We ran DFT-PBEsol on ordered Mg0.5Zn0.5 (P-6m2, No. 187) (-0.75% equibiaxial strain in (0001)) and found that its lowest optical phonon at the zone centre (negative if imaginary) is 167.0 cm⁻¹.
When zinc-blende AlP (F-43m) (+1.6% biaxial strain in the (001) plane, other dimensions held) is calculated with PBE+D3(BJ), the lowest optical phonon at the zone centre (negative if imaginary) is 429.1 cm⁻¹.
We ran DFT-PBEsol on SrNiOTe (Cmcm) and found that its lowest optical phonon at the zone centre (negative if imaginary) is 21.87 cm⁻¹.
When ordered In0.25Sc0.75N (Pmm2, No. 25) is calculated with DFT-PBE, the lowest optical phonon at the zone centre (negative if imaginary) is 82.36 cm⁻¹.
When ordered Sn0.5Si0.5O2 (Cmmm, No. 65) (-1.5% equibiaxial strain in (100)) is calculated with DFT-PBE, the lowest optical phonon at the zone centre (negative if imaginary) is 146.5 cm⁻¹.
We ran DFT-PBE on ordered Ga0.5Al0.5Sb (R3m, No. 160) and found that its lowest optical phonon at the zone centre (negative if imaginary) is 46.38 cm⁻¹.
We ran PET-OMat-S (machine-learned potential) on Al1 Ga2 N3 (Imm2, No. 44) (+1.5% equibiaxial strain in (001), other strain components zero) and found that its lowest optical phonon at the zone centre (negative if imaginary) is 173.8 cm⁻¹.
When Cl1 Ge1 Sb1 (P3m1, No. 156) is calculated with DFT-PBEsol, the lowest optical phonon at the zone centre (negative if imaginary) is 17.59 cm⁻¹.